r2SCAN+rVV10 predicts that CoCp2 adsorbed on bare monoclinic HfO2(-111) (coverage 0.76 per nm², intact) has a d_min(C_ads-Hf_surf) of 2.97 Å, a largest Δr(Co–C) upon adsorption of -0.067 Å and a largest-magnitude change in C-C bond length on adsorption (signed) of 0.027 Å. rev-vdW-DF2 predicts that CHCHCHCCH on Hf/N-terminated HfN(100) (remark: the program warned about an electronic state) has a d_min(C–Hf), adsorbate C to surface Hf of 2.26 Å, a longest C-H bond length in the adsorbate of 1.11 Å and a maximum C–C bond distance in the adsorbate of 1.50 Å.